Simulation summary

Q: What does r2SCAN give for the terbium copper sulfide TbCuS2 (P2_1/c, monoclinic)?
A: The strongest infrared line wavenumber is 191 cm-1, the intensity of the strongest infrared line is 382 km/mol, the total infrared intensity is 1452 km/mol and the highest LO frequency of the IR-active modes is 329 cm-1.

Q: What does r²SCAN+rVV10 and r²SCAN give for Bi2MgTe4 (R-3m)?
A: The strongest infrared line wavenumber is 172 cm-1, the intensity of the strongest infrared line is 986 km/mol, the total infrared intensity is 3177 km/mol and the highest LO frequency of the IR-active modes is 238 cm-1.

Task: estimate the PBEsol+U result for melilite-type Eu2MgSi2O7.
Answer: strongest infrared line wavenumber 964 cm-1, intensity of the strongest infrared line 1421 km/mol, total infrared intensity 6921 km/mol and highest LO frequency of the IR-active modes 1044 cm-1

Q: What does r²SCAN+rVV10 and r²SCAN give for the barium calcium magnesium arsenide BaCaMgAs2 (Cmc2_1, orthorhombic)?
A: The strongest infrared line wavenumber is 185 cm-1, the intensity of the strongest infrared line is 401 km/mol, the total infrared intensity is 1598 km/mol and the highest LO frequency of the IR-active modes is 310 cm-1.

Q: What does PBEsol+U give for SrCaCo(PO4)2 (P-1, triclinic)?
A: The strongest infrared line wavenumber is 918 cm-1, the intensity of the strongest infrared line is 951 km/mol, the total infrared intensity is 8375 km/mol and the highest LO frequency of the IR-active modes is 1126 cm-1.

Task: estimate the r2SCAN result for SrGa2As2O7 (R32).
Answer: strongest infrared line wavenumber 627 cm-1, intensity of the strongest infrared line 1830 km/mol, total infrared intensity 6649 km/mol and highest LO frequency of the IR-active modes 985 cm-1

Q: What does r2SCAN give for Ba2Nb2O7 (Cmc21)?
A: The strongest infrared line wavenumber is 73 cm-1, the intensity of the strongest infrared line is 2048 km/mol, the total infrared intensity is 14744 km/mol and the highest LO frequency of the IR-active modes is 873 cm-1.

Q: What does r²SCAN+rVV10 and r²SCAN give for PrOI (P4/nmm)?
A: The strongest infrared line wavenumber is 345 cm-1, the intensity of the strongest infrared line is 1333 km/mol, the total infrared intensity is 1788 km/mol and the highest LO frequency of the IR-active modes is 536 cm-1.

Task: estimate the r²SCAN+rVV10 and r²SCAN result for MoSeS (P-6m2, hexagonal).
Answer: strongest infrared line wavenumber 292 cm-1, intensity of the strongest infrared line 47.2 km/mol, total infrared intensity 72.5 km/mol and highest LO frequency of the IR-active modes 461 cm-1

Q: What does r²SCAN+U and HSE06 give for Y2CoMnO6 (P21/c)?
A: The strongest infrared line wavenumber is 452 cm-1, the intensity of the strongest infrared line is 1187 km/mol, the total infrared intensity is 9015 km/mol and the highest LO frequency of the IR-active modes is 686 cm-1.

Q: What does r²SCAN+rVV10 and r²SCAN give for the magnesium aluminum sulfide Mg2Al2S5 (P-3m1, trigonal)?
A: The strongest infrared line wavenumber is 364 cm-1, the intensity of the strongest infrared line is 1602 km/mol, the total infrared intensity is 4219 km/mol and the highest LO frequency of the IR-active modes is 596 cm-1.

Task: estimate the r²SCAN+U and HSE06 result for the rubidium iron chromium oxide RbFeCr2O8 (Pnma, orthorhombic).
Answer: strongest infrared line wavenumber 849 cm-1, intensity of the strongest infrared line 3027 km/mol, total infrared intensity 11167 km/mol and highest LO frequency of the IR-active modes 1064 cm-1

Task: estimate the r2SCAN result for CuAl2AsSe2 (I-4m2, tetragonal).
Answer: strongest infrared line wavenumber 349 cm-1, intensity of the strongest infrared line 711 km/mol, total infrared intensity 1632 km/mol and highest LO frequency of the IR-active modes 408 cm-1

Task: estimate the r2SCAN result for CsK(ClO4)2 (R-3m, rhombohedral).
Answer: strongest infrared line wavenumber 1093 cm-1, intensity of the strongest infrared line 2462 km/mol, total infrared intensity 4145 km/mol and highest LO frequency of the IR-active modes 1178 cm-1

Task: estimate the r2SCAN result for BaMg2Si2O7 (C2/c).
Answer: strongest infrared line wavenumber 906 cm-1, intensity of the strongest infrared line 692 km/mol, total infrared intensity 7195 km/mol and highest LO frequency of the IR-active modes 1059 cm-1

Task: estimate the r2SCAN result for cubic LaAlO3 (Pm-3m).
Answer: strongest infrared line wavenumber 427 cm-1, intensity of the strongest infrared line 2350 km/mol, total infrared intensity 4671 km/mol and highest LO frequency of the IR-active modes 741 cm-1

Q: What does r²SCAN+rVV10 and r²SCAN give for WSeS (P-3m1)?
A: The strongest infrared line wavenumber is 252 cm-1, the intensity of the strongest infrared line is 15.0 km/mol, the total infrared intensity is 20.9 km/mol and the highest LO frequency of the IR-active modes is 429 cm-1.

Q: What does r²SCAN+rVV10 and HSE06 give for Ag2GeF8 (C2/m, monoclinic)?
A: The strongest infrared line wavenumber is 563 cm-1, the intensity of the strongest infrared line is 761 km/mol, the total infrared intensity is 2944 km/mol and the highest LO frequency of the IR-active modes is 665 cm-1.

Q: What does r²SCAN+U give for the barium nickel oxide BaNiO2 (Cmcm, orthorhombic)?
A: The strongest infrared line wavenumber is 484 cm-1, the intensity of the strongest infrared line is 565 km/mol, the total infrared intensity is 1694 km/mol and the highest LO frequency of the IR-active modes is 628 cm-1.

Q: What does r²SCAN+U and HSE06 give for Ba2CrMoO6 (I4/mmm)?
A: The strongest infrared line wavenumber is 303 cm-1, the intensity of the strongest infrared line is 5291 km/mol, the total infrared intensity is 14435 km/mol and the highest LO frequency of the IR-active modes is 740 cm-1.

Q: What does r²SCAN+rVV10 and r²SCAN give for CaLaPTe (R3m, rhombohedral)?
A: The strongest infrared line wavenumber is 217 cm-1, the intensity of the strongest infrared line is 1393 km/mol, the total infrared intensity is 2181 km/mol and the highest LO frequency of the IR-active modes is 291 cm-1.

Task: estimate the r²SCAN+rVV10 and r²SCAN result for C8H6CdClN3O3S (P2_1, monoclinic).
Answer: strongest infrared line wavenumber 1174 cm-1, intensity of the strongest infrared line 729 km/mol, total infrared intensity 4557 km/mol and highest LO frequency of the IR-active modes 3219 cm-1

Q: What does r²SCAN+U and HSE06 give for the gadolinium chromium oxide GdCrO4 (I4_122, tetragonal)?
A: The strongest infrared line wavenumber is 750 cm-1, the intensity of the strongest infrared line is 2203 km/mol, the total infrared intensity is 5992 km/mol and the highest LO frequency of the IR-active modes is 939 cm-1.

Task: estimate the r2SCAN result for CsClO3 (R3m, rhombohedral).
Answer: strongest infrared line wavenumber 949 cm-1, intensity of the strongest infrared line 1272 km/mol, total infrared intensity 1563 km/mol and highest LO frequency of the IR-active modes 1016 cm-1